3C-SiC (F-43m), Cu on Si's site
functional: DD-RSH-CAM
remark: this method missed its lab check on levels
ZPL energy for hole capture by the -1 charge state: 1.31 eV
Franck–Condon relaxation energy on hole trapping by the -1 charge state: 0.33 eV
mean energy of the phonons coupled to hole capture by a centre of charge -1: 72 meV
lower limit of the Huang-Rhys parameter for hole capture at q = -1: 4.6
classical barrier height E$_b$ for nonradiative h⁺ capture at q = -1: 0.73 eV
free-to-bound emission peak (radiative hole capture, initial q = -1): 0.98 eV

amorphous In-Ga-O with In:Ga = 1:2, O atom (bonded to 2 In and 1 Ga; to 2 In and 2 Ga without the defect; 2.31 Å from the defect) at an O vacancy holding two H (charge +2; as one H on metal and a hydroxyl; the missing O was bonded to 1 In and 2 Ga; nearest metals Ga at 1.8 Å, In at 2.1 Å, Ga at 2.2 Å, In at 3.3 Å and Ga at 3.6 Å)
functional: r2SCAN
remark: such values missed their lab check; a learned potential made the glass; the structure isn't a minimum in HSE06
nuclear quadrupole coupling constant C_Q of ¹⁷O: 5.14 MHz
asymmetry η$_Q$ of the quadrupole coupling tensor: 0.23

Ti5Si3 (P63/mcm), Au on Si's site
functional: r2SCAN
remark: not checked against measurements
heat of solution of gold (references: bulk Au and bulk Si): 1.61 eV

amorphous In-Ga-Zn-O (In:Ga:Zn = 2:1:1), O atom (bonded to 3 In; 3.27 Å from the defect) at interstitial H (charge -1; as H on metal; nearest metals In at 1.8 Å, Ga at 2.4 Å, In at 2.6 Å, In at 3.2 Å and Zn at 3.4 Å)
functional: r2SCAN
remark: such values missed their lab check; a learned potential made the glass; usually not the lowest form at this charge; includes a lasting rearrangement of the glass
nuclear quadrupole coupling constant C_Q of ¹⁷O: -4.34 MHz
asymmetry η$_Q$ of the quadrupole coupling tensor: 0.64

As substituting for Si at the Σ9 (221)[1-10] symmetric tilt grain boundary in fluorite CoSi2, A = 1.27 nm² per solute
functional: PBEsol
remark: not checked against measurements
solute-induced change in the work of separation per solute atom in the Rice-Wang model, lowest-energy site on either fracture surface (negative = embrittling): -1.06 eV

Cu_Ta defect at a depth of 3.3 Å in N-terminated ε-TaN(10-11)
functional: BEEF-vdW on rescaled rev-vdW-DF2 geometries
remark: the same calculation in rev-vdW-DF2 missed its lab check on pure metals
substitution energy of Cu for Ta relative to bulk Cu and bulk Ta: 3.60 eV

bare Ir(111), surface Ir atom (bonded to 9 Ir, and to Br of the adsorbate; level with the adsorbate-free surface's top heavy atom; one of 3 alike) beside reacted HBr (split into Br (on Ir) and H (on Ir)), coverage 0.98 per nm²
functional: PBEsol ΔSCF on r2SCAN+rVV10 geometries
remark: other products may be lower
Fermi-referenced Ir 4f7/2 XPS binding energy calibrated to a single measured peak: 60.46 eV
Ir 4f7/2 relative binding energy (substrate line set to zero): -0.34 eV

(010)-oriented 180° domain boundary in polar orthorhombic Zr$_{0.986}$Si$_{0.014}$O$_2$, space group Pca2_1, no phase flip of the tetragonal pattern, polar layers coincident across the wall, a single random decoration of 216 lattice sites
functional: r2SCAN+rVV10
average bond length of Zr in the domain interior: 2.161 Å
average bond length of Si in the domain interior: 1.779 Å
mean Zr bond length at the domain wall: 2.196 Å

InAl$_7$N$_8$ (Cm, monoclinic), $\mathrm{Cr_{Al}}$, chemically ordered alloy, 4b site, 4 N neighbors, mean bond length 1.89 Å
functional: r2SCAN with HSE06 band edges
remark: this method missed its lab check on levels
ZPL energy for hole capture by the 0 charge state: 2.66 eV
Franck–Condon relaxation energy on hole trapping by the 0 charge state: 0.73 eV
mean energy of the phonons coupled to hole capture by a centre of charge 0: 80 meV
lower limit of the Huang-Rhys parameter for hole capture at q = 0: 9.1
classical barrier height E$_b$ for nonradiative h⁺ capture at q = 0: 1.29 eV
full width at half maximum of the emission band at room temperature for hole capture at charge 0: 0.59 eV

HF* → F* + H* on CO-precovered Ru(0001) (3.9 CO/nm²), supercell area of 1.02 nm²
functional: harmonic transition-state theory on rev-vdW-DF2
remark: this method missed its lab check on clean surfaces' barriers
log10 of the forward rate constant in s⁻¹ at 200 °C: 8.6
log10 of the forward rate constant in s⁻¹ at 300 °C: 9.4
log10 of the forward rate constant in s⁻¹ at 400 °C: 10.0
base-10 logarithm of the per-site reverse rate constant in s⁻¹ at 300 °C and unit coverages: 3.7

CH$_2$CHCHCHCHCHCC(a) → CHCHCHCC(a) + CH$_2$CHCH(a) on the copper (111) surface
functional: rev-vdW-DF2
d(C–C) at the saddle point for the bond being cleaved: 2.18 Å
ν‡ (magnitude of the imaginary frequency, fixed slab): 274 1/cm
net adsorbate charge at the transition state from Bader analysis: -1.25 e
ZPE(TS) − ZPE(reactant state): -0.11 eV

t-phase Hf$_{0.5}$Zr$_{0.5}$O$_2$ (space group P42/nmc), Hf$_{16}$Zr$_{16}$O$_{64}$ SQS supercell, one configuration, matched to the polar phase's (111) plane at -2% biaxial strain, own lowest-energy orientation
functional: HSE06 on r2SCAN+rVV10 geometries
remark: not checked against measurements; the tetragonal cell is distorted, and is tetragonal only on average
calculated electronic band gap: 5.5 eV